Formula  Symmetry  Method  Calculated smallest direct gap [eV]
In2GaP2As  Imm2  PBE0@PBE  1.826